Computed values

- O$_4$RuSb (P2/c, No. 13): r2SCAN meta-GGA maximum sphere-projected spin moment 0.63 Bohr magnetons
- CrRh<sub>2</sub>Au intermetallic (P4/mmm, tetragonal): r2SCAN meta-GGA optical dielectric constant (real part, 633 nm) -17, Im(ε) at 633 nm 34